Computed values

| compound | symmetry | functional | remark | formation energy [eV/atom] |
|---|---|---|---|---|
| W₂Ta | Cmmm, No. 65 | PET-OMat-S (machine-learned potential) | - | -0.09 |
| TiWNbC₃ | Cm, No. 8 | PET-OMAD-S (machine-learned potential) | - | -0.25 |
| RhRuZr₄ | P4/mmm, No. 123 | r2SCAN | - | -0.53 |
| Zn₃V | Pm3̄m, No. 221 | r2SCAN | - | -0.08 |
| Bi₃Sn | Pmm2, No. 25 | LDA | - | 0.06 |
| Bi₂Mg₄O | I4/mmm, No. 139 | PBEsol | - | -0.91 |
| SnRuCoMn | Pmmm, No. 47 | HSE06 | doubtful | -0.21 |
| AgY₂ | I4/mcm, No. 140 | r2SCAN | - | -0.16 |
| Sn₂NbS₂Se₄ | P3m1, No. 156 | PBEsol | doubtful: it includes the strain energy of another functional's geometry | -0.46 |
| GaSbSeTe₂ | C2/m, No. 12 | HSE06+D3(BJ) | doubtful: it relaxed to a cell whose proportions differ from the given one's by over 8% | -0.27 |
| ZnCuPtHf | F4̄3m, No. 216 | GAM | - | -0.42 |
| NiPrB₂ | Amm2, No. 38 | PET-OMat-S (machine-learned potential) | - | -0.23 |